First-principles data

[r2SCAN] 4H-SiC, substitutional phosphorus impurity at the silicon site neighboring a silicon monovacancy, 4H polytype, charge -1, Cs symmetry, local vibrational mode: the 2nd highest of 2, mostly of atoms other than the defect's P, in a phonon gap (remark: its lab check passed, but had no case like this): harmonic wavenumber ν̃ = 718 1/cm
[RPBE on r2SCAN geometries] Ta2N (P-31m, trigonal), vacancy-assisted cadmium migration, substitutional on the Ta site, paired with a Ta vacancy, chemical potentials limited by the elemental phases or spontaneous vacancy formation, competing compounds neglected (remark: the same calculation in r2SCAN missed its lab check; diffusion in real samples may be far faster): Q with thermal equilibrium vacancies (Ta-rich limit) = 5.56 eV, Q with thermal equilibrium vacancies (N-rich limit) = 4.39 eV
[r2SCAN-D4//ωB97X-D3(BJ)] gaseous Ni(tmeda)(OOH)Cl, tmeda: tetramethylethylenediamine: singlet–triplet gap (ES − ET) = 15.3 kJ mol⁻¹
[r2SCAN] Si-I, sulfur at a substitutional site neighboring tin at a substitutional site, energetically preferred configuration in each charge state: V_rel (q = 0) = 9.8 Å^3, slope of the defect formation energy versus biaxial strain in the (001) plane (tensile positive) for charge state 0 = -75 meV/%, rate of change of the formation energy with uniaxial-stress tensile strain along [110], q = 0, lowest value over orientations = -49 meV/%, strain sensitivity of the defect formation energy under [110] uniaxial tensile stress, signed maximum over orientations (q = 0) = -22 meV/%
[harmonic transition-state theory on optB88-vdW//rev-vdW-DF2] reaction Ni(CH3C(O)CHC(CH2)O)(acac)* → Ni(acac)* + CH3C(O)CHC(CH2)O* on Al-terminated NiAl(100), acac: acetylacetonate (remark: the same calculation in rev-vdW-DF2 missed its lab check on barriers; the barrier may be far too high, as the path may not begin at the reactant's lowest pose): log10 of the forward rate constant in s⁻¹ at 200 °C = 5.3, log10 of the forward rate constant in s⁻¹ at 300 °C = 6.9, log10 of the forward rate constant in s⁻¹ at 400 °C = 7.9, log10(k_rev/s⁻¹) at 300 °C, per site at unit coverages = -2.9
[optB86b-vdW on r2SCAN geometries] Ta2AlC (P63/mmc, hexagonal), Zn_{i} diffusion (remark: not checked against measurements): migration energy in the (001) plane = 0.49 eV, upper-bound activation energy for migration in three dimensions = 8.52 eV, transition-state solution energy of Zn, highest saddle, vs. elemental bulk Zn = 1.91 eV
[r2SCAN on r2SCAN+rVV10 geometries] clean (010) face of orthorhombic NiSi (Pnma, shortest axis b), O atom (bonded to C and Ti) of intact adsorbed Ti(OMe)4, adsorption density 0.89 nm⁻² (remark: the thin slab distorts; the surface is metastable, as it has a lower form; partly dissociated, with a bond stretched by over 18%): Bader charge on O in the ground state = -1.13 e, Q_Bader of O (final state, incl. core-hole charge) = -0.70 e, adsorbate's uptake of Bader electrons in response to core ionisation (overstates the charge transfer) = 0.70
[r2SCAN+rVV10] H-passivated GaN(0001), except at the reaction site, reaction NH3(g) + C2H5* → NH2* + C2H6(g) (exchange with a surface group; the molecule's H atom bonds to the surface group's C atom, and the rest of the molecule stays on the surface) at a surface Ga atom, H coverage of 3/4 monolayer, adjacent Ga-H group, surface supercell of 1.05 nm² (remark: not checked against measurements; the barrier may be largely the molecule's release from another site): activation barrier relative to the adsorbed state = 1.55 eV, transition-state energy relative to the separated reactants = -0.39 eV, reverse barrier from the adsorbed products = 0.33 eV
[HSE06-D3//r2SCAN+rVV10] Hf(NEtMe)4 adsorbed on fluorinated β-Ga2O3(010), with 2.9 terminal F and 8.7 bridging F per nm², undissociated, 0.49 molecules/nm² (remark: not checked against measurements; the surface is metastable, as it has a lower form; a bond of the surface opens): adsorption energy, negative when adsorption is favourable = -3.65 eV
[optB86b-vdW on r2SCAN geometries] RhSi (Pnma), La on Si's site, rich limits set by the pure elements or spontaneous vacancies, ignoring other compounds (remark: not checked against measurements; may not be converged with the cell's size): dissolution energy of La from bulk La (Rh-rich) = 1.11 eV, dissolution energy of La from bulk La (Si-rich) = 2.68 eV
[r2SCAN+rVV10] a single Ni adatom on Ru(0001) under 3% of biaxial tension: shortest distance to an Ru atom at the transition state of the lowest-barrier hop = 2.34 Å, elevation above the unadsorbed surface's outermost atom at the activated state of the easiest hop = 1.76 Å, Bader charge in the transition state (TS) of the easiest hop = 0.06 e, unsigned Hirshfeld spin moment of the adatom in the transition state for the easiest hop = 1.10 μB
[HSE06-D3(BJ)//r2SCAN+rVV10] α-AlF3(01-12) with an added AlF3 monomer, reaction Al* + F* + NH3(g) → Al(NH2)* + HF(g) at the added Al atom (originally bonded to 5 F), in-plane supercell area: 1.92 nm2 (remark: not checked against measurements): reaction energy of the ligand's uptake = 0.24 eV